DFT results

## monoclinic UAu2Tl2Te4 (C2/m, monoclinic)
r2SCAN+rVV10 results
electron effective mass along the b axis: 1.4 m₀
effective mass mn* for electrons 10° away from the c axis: 4.3 m₀
me* at 10° from the (100) plane normal: 8.7 m₀